Crystal  Symmetry  System  Functional  Remark  Result
MgScZr2  P4mm  -  HSE06  -  DOS near E_F (about ±0.2 eV) 0.842 states/eV per atom; avg. Fermi velocity v_F 2.386 10⁵ m/s
Mg2CoSn  No. 194  +2% uniaxial strain along [11-20]  v2-sregTM  -  DOS near E_F (about ±0.2 eV) 0.595 states/eV per atom
Sc3Co  No. 194  on the lattice of Sc3Sn  HSE06  doubtful: the cells may be in different spin or electronic states, so their differences needn't come from the stated change  DOS near E_F (about ±0.2 eV) 0.845 states/eV per atom
Ba2Zn2SiGe  No. 187  -  HSE06  -  DOS near E_F (about ±0.2 eV) 0.167 states/eV per atom
AuAsTe4  No. 12  +1.5% uniaxial strain along [100]  HSE06  -  DOS near E_F (about ±0.2 eV) 0.486 states/eV per atom
Nb2Ti2C3  R3m  -  rev-vdW-DF2  -  DOS near E_F (about ±0.2 eV) 0.493 states/eV per atom
Nb4TaC2N3  No. 187  -  HSE06  -  DOS near E_F (about ±0.2 eV) 0.328 states/eV per atom
LiO8  No. 5  -  r²SCAN  -  DOS near E_F (about ±0.2 eV) 0.288 states/eV per atom
Au5Cu3  No. 123  -  HSE06  -  DOS near E_F (about ±0.2 eV) 0.229 states/eV per atom
Hf3InN  No. 47  -  r²SCAN  -  DOS near E_F (about ±0.2 eV) 0.569 states/eV per atom; isotropically averaged Drude plasma energy 3.565 eV; mean ρ_0 × λ over crystal directions 16.27 10⁻¹⁶ Ω m²
PtAgCu2  No. 99  -  PBEsol  -  DOS near E_F (about ±0.2 eV) 0.348 states/eV per atom; avg. Fermi velocity v_F 8.007 10⁵ m/s; isotropic shear modulus μ (Hill approximation) 49.88 GPa; VRH-averaged elastic modulus E 136.8 GPa; c11 250.1 GPa; c12 124.5 GPa
TaZrSi4  No. 8  -  HISS  -  DOS near E_F (about ±0.2 eV) 0.358 states/eV per atom
HfNbRuZn  No. 139  +3.38% shear strain between [001] and [110]  PBEsol  -  DOS near E_F (about ±0.2 eV) 0.733 states/eV per atom; energy difference ΔE with respect to the unstrained lattice 3.687 meV atom⁻¹; τ 2.224 GPa
Zr2S  No. 194  -  optPBE-vdW  -  DOS near E_F (about ±0.2 eV) 0.454 states/eV per atom
aluminum telluride (Al2Te3)  No. 166  -  r²SCAN-L  -  DOS near E_F (about ±0.2 eV) 0.216 states/eV per atom
MgCuNi2C  No. 123  -  PBEsol+SOC  -  DOS near E_F (about ±0.2 eV) 0.513 states/eV per atom